Calculated properties

Formula	Symmetry	System	Method	Remark	Result
monoclinic C$_3$Cd$_2$N$_6$Zn	#12	-1% biaxial strain in the (010) plane	DFT (r2SCAN)	-	longest Cd bond length in the first coordination shell 2.363 Å; ε$_{zz}$ (z normal to the (010) plane) 1.110 %
hexagonal Mo$_2$P$_3$	#187	+1.5% biaxial strain in the (0001) plane	hybrid DFT (HSE06)	-	density of states within about 0.2 eV of the Fermi energy 0.142 states/eV per atom; E(ε) − E(0) 6.648 meV atom⁻¹; average of the two in-plane principal stresses (tension taken as positive) 4.546 GPa
Ir2SiGe3	Pm	-	PET-OMat-S (machine-learned potential)	-	average volume per atom 17.1 Å3/atom
orthorhombic CuInNi	#38	-	rVV10	-	formation energy from the elements -0.01 eV per atom
orthorhombic GePbSSe$_2$Sn	#38	-	mBJ	doubtful: the gap is so narrow that the bands may be inverted	electron effective mass 0.21 m_e
BaPbS2	Pm	-	hybrid DFT (HSE06)	-	calculated band gap 1.81 eV
tetragonal Ba$_2$CoCu$_2$O$_2$Se$_2$	#139	-	hybrid DFT (HSE06)	-	magnetic moment 0.29 μB per atom
tetragonal AsGeNi$_5$	#123	-	LAK	-	formation energy from the elements -0.17 eV per atom